monoclinic hafnium oxide, defect pair of a substitutional Sn impurity at the Hf site and a substitutional W impurity at the Hf site (SnHf–WHf), charge +1, spin 1/2, about C1 symmetry, nucleus: Sn with 6 O at 2.02 to 2.17 Å, part of the defect, 3.65 Å from the atom with the most spin | r2SCAN on HSE06 geometries | net spin on the atom (in its Voronoi cell) 0.002 electrons
a-InGaO (In:Ga = 3:1), O atom (neighbours Ga at 1.87 Å (which has 4 O), Ga at 1.92 Å (4 O), In at 2.33 Å (6 O), In at 2.34 Å (5 O); 2.58 Å from the defect) at an O vacancy (charge +2; the missing O was bonded to 2 In and 2 Ga; nearest metals Ga at 2.2 Å, Ga at 2.3 Å, In at 2.3 Å, In at 2.4 Å and Ga at 3.6 Å) | r2SCAN with half a core hole (remark: such values missed their lab check; a learned potential made the glass) | shift of the onset of the O K-edge absorption (relative to the same atom without the defect) -0.24 eV | shift of the centroid of the O K-edge absorption (relative to the same atom without the defect) -0.30 eV
clean InAs(110), band of the antisymmetric deformation of CH3 bonded to N (3 modes per cell) at the reacting site after the step SiMe3(NMe2) → SiMe3* + NMe2*, cell covering 1.6 square nanometres | GGA-PBEsol (remark: not checked against measurements; the product may have lower forms; rough, from few k-points) | infrared intensity (per cell, summed over both in-plane directions) 60 km/mol
monoclinic gallium oxide, defect pair of a substitutional Cl impurity at the O site and a substitutional N impurity at the O site (ClO–NO), charge +1, spin 1/2, on the O site with 3 Ga at a mean 1.91 Å and the O site with 3 Ga at a mean 1.87 Å, about C1 symmetry, nucleus: O with 3 Ga at 1.80 to 1.95 Å, 2.97 Å from the atom with the most spin | PBEsol on HSE06 geometries | isotropic ¹⁷O hyperfine coupling a -2.87 MHz | axial ¹⁷O hyperfine coupling b (A∥ = a + 2b) -5.04 MHz | quadrupole coupling eQVzz/h of ¹⁷O 6.13 MHz | net spin on the atom (in its Voronoi cell) 0.030 electrons
a-Si:H with C_H = 10 at.% (simulation cell: H12Si108), one Kr atom, lowest-energy site in one cell, centered 2.83 Å from the nearest atom of the pristine glass, shortest contact Kr–Si 3.01 Å | r2SCAN on r2SCAN+rVV10 geometries (remark: not checked against measurements; a learned potential made the glass) | solution energy (from the free gas, negative if bound) 1.19 eV
VN in P-6m2, Zn on N's site | r²SCAN (remark: a structure wasn't relaxed in its final electronic state) | Bader charge of Zn -0.35 e | magnetic moment of Zn 0.25 μB | relaxation volume 12.0 Å³ | shortest Zn-V distance 2.22 Å | shortest Zn-N distance 2.63 Å
Pca2₁ Hf0.5Zr0.5O2 with 6.25% Ag on cation sites, compensated by vacancies on 4.69% of O sites, fully relaxed (zero stress), one Hf15Zr15Ag2O61 SQS realization, single ferroelectric domain, Voigt axes 1 ∥ long lattice vector and 3 ∥ P counted from fluorite | GGA-PBEsol (remark: not checked against measurements) | piezoelectric constant e31 0.14 C/m² | piezoelectric constant e32 -1.21 C/m² | piezoelectric constant e15 0.25 C/m² | piezoelectric constant e24 0.91 C/m²
zinc-blende gallium arsenide, defect pair of a Ga-on-As antisite and an As vacancy (GaAs–VAs), M_tot = 1 μ_B at q = 0, M_tot = 0 μ_B at q = -1, metastable state at q = -1 | DD-r2SCAN | mass-weighted displacement ΔQ between the charge states (0/-1) 3.11 amu^½ Å | largest displacement of an atom between the charge states (0/-1) 0.18 Å
alpha-quartz silica in No. 154, defect pair of a substitutional C impurity at the O site and an interstitial Na atom (C_O–Na_i), charge 0, spin 1/2, about C1 symmetry, nucleus: Si with 3 O at 1.61 to 1.64 Å and 1 C at 1.82 Å, 1.82 Å from the atom with the most spin | DD-PBE0 on HSE06 geometries (remark: the isotropic part lacks core polarization) | isotropic ²⁹Si hyperfine coupling a 47.1 MHz | axial ²⁹Si hyperfine coupling b (A∥ = a + 2b) -1.59 MHz
surface reaction CH2OH_ads → CH2_ads + OH_ads at the Co/Si-terminated (110) surface of CoSi2 | rev-vdW-DF2 | C-O distance in the transition state (breaking bond) 1.92 Å | magnitude of the transition state's imaginary frequency (rigid slab) 434 cm-1 | net Bader charge on the adsorbate in the transition state -1.10 e | zero-point correction to the forward barrier -0.08 eV
a-InZnO (In:Zn = 1:5), Zn atom (neighbours O at 1.94, 1.97, 1.97 and 1.99 Å; nearest metal Zn at 2.76 Å; 2.33 Å from the defect) at interstitial H (charge +1; as a hydroxyl; nearest metals Zn at 2.3 Å, Zn at 2.3 Å, Zn at 2.6 Å, Zn at 2.6 Å and Zn at 2.7 Å) | HSE06 ΔSCF on r2SCAN geometries (remark: not checked against measurements; a learned potential made the glass; without the cell's charged background, about 0.2 eV higher per unit of positive charge) | core-level Zn 2p binding-energy shift (relative to its element's mean in the defect-free film) -0.23 eV
H in a subsurface interstitial site below the Si-terminated (10-11) face of MoSi2 in its hexagonal form, H: 1.4 at./nm², strongest-binding site 2.15–4.3 Å deep | rev-vdW-DF2 | vibrational frequency of H in the fixed host (lowest of three modes) 773 cm⁻¹ | vibrational frequency of H in the fixed host (middle of three modes) 1130 cm⁻¹ | vibrational frequency of H in the fixed host (highest of three modes) 1361 cm⁻¹